Computed values

At the r²SCAN+U level, CaNdNiTaO₆ in P-1 shows an enthalpy of formation of -3.09 eV atom⁻¹.
At the r2SCAN level, ordered Fe₃Sn₀.₅Ge₀.₅ in P-6m2 shows an enthalpy of formation of 0.04 eV atom⁻¹.
According to PBEsol, MoBe₂ in Fd-3m has an enthalpy of formation of -0.31 eV atom⁻¹.
According to r2SCAN, Cu₂CdSiSe₄ in I-42m has a mass density of 5.41 g/cm^3, an energy above the convex hull of competing phases of -2 meV per atom and a cohesive energy (E_coh) of 3.43 eV atom⁻¹.
At the r²SCANh level, Sr₈CrSn₇O₂₄ in P-1 (remark: the magnetic order is undecided) shows a magnetic moment per atom of 0.05 μB/atom.
At the r2SCAN level, Ni₂CuGe₃ in Cmmm shows an atomic volume of 14.4 Å³/atom.
At the r2SCAN level, Ba₈La₄Cu₃O₆N₆ in Immm shows an atomic volume of 19.9 Å³/atom.
At the r2SCAN level, LaMoS₃ in R-3 shows a mass density of 3.88 g/cm^3, an energy above the convex hull of competing phases of 359 meV per atom and a cohesive energy (E_coh) of 5.03 eV atom⁻¹.
According to r2SCAN, RaSm₆₃ in Fm-3m (remark: 4f moments left out) has a magnetic moment per atom of 0.00 μB/atom.
At the HSE06 level, Cs2HfTa3O9F3 in P213 shows a theoretical bandgap energy of 5.96 eV.
At the r2SCAN level, Ba₂Ru₂Cu₄P₅ in I4/mmm (metal: Ba) shows a cathodic limit vs. Ba of 1.09 V, a Q_red (first step, Ba uptake) of 39 mAh/g, an oxidative decomposition voltage relative to barium metal of 1.12 V and a gravimetric capacity from barium released in the initial oxidation step of 39 mAh/g.
According to r²SCAN+rVV10, the (10-14) facet of anti-CdCl2-type Y₂C has a γ_surf of 1.09 J m-2.